DFT results

Pb3SnRu2O9 [P4/mmm], +4.5% biaxial strain in the (001) plane / r²SCAN+rVV10 / D(E) averaged from about 0.4 eV below to about 0.4 eV above EF: 0.447 states/eV per atom